Formula & Symmetry & Theory & ΔEf [eV per atom] \\
\hline
trigonal Ga₂ZrS₄ & #156 & r²SCAN+rVV10 & -1.2 \\